Simulation summary

When Cu substituting for Mo (site 2 of 2) in beta′-MoO3 (space group P21/c) (1 in 8) is calculated with r²SCAN, the mean distance from the doped site to its 4 nearest neighbours is 1.915 Å and the change in volume per atom is -1.722 %.
When neutral interstitial Ne (Ne<sub>i</sub>) in K<sub>2</sub>ScTlBr<sub>6</sub> (space group R3, No. 146) (30-atom host supercell) is calculated with LDA (remark: doubtful: the cells may differ in a second way, such as a distortion that only some of them made, so their differences needn't come from the stated change), the calculated widest gap near the Fermi level is 2.629 eV and the calculated gap between filled and empty levels is 2.629 eV.
We ran HSE on La<sub>2</sub>Sb (space group P4/nmm, No. 129) and found that its density of states within about 0.2 eV of the Fermi level is 0.822 states/eV per atom.
When a neutral native O interstitial (O<sub>i</sub>) in MgCu<sub>6</sub>O<sub>8</sub> (space group Fm-3m, No. 225) (30-atom host supercell) is calculated with MVS, the density of states within about 0.4 eV of the Fermi level is 0.504 states/eV per atom.
We ran r²SCAN on the ordered Rb<sub>0.5</sub>K<sub>0.5</sub>Au(010) surface (space group Amm2, No. 38) (d<sub>slab</sub> = 7.0 Å) (remark: doubtful: the cells may differ in a second way, such as a distortion that only some of them made, so their differences needn't come from the stated change) and found that its work function is 2.77 eV.
We ran HSE on a neutral S-on-Ti antisite (S<sub>Ti</sub>) in TiS<sub>2</sub> (space group I4/m, No. 87) (36-atom supercell, Ti-rich conditions) (remark: doubtful: it includes the strain energy of another functional's geometry) and found that its defect formation energy is 8.13 eV.
We ran r²SCAN on a neutral La vacancy (V<sub>La</sub>) (next to 5 As and 1 Bi) in La<sub>5</sub>As<sub>4</sub>Bi (space group I4/mmm, No. 139) (30-atom cell, μ<sub>i</sub> = μ<sub>i</sub>(pure element)) and found that its defect formation energy is 6.08 eV.
When the FeBi<sub>2</sub>F<sub>8</sub>(010) surface (space group C2/m, No. 12) (d<sub>slab</sub> = 7.3 Å) is calculated with PBEsol+DMFT, the largest lasting moment of a d shell in the paramagnet is 3.922 μB and the largest instantaneous moment of a d shell is 3.932 μB.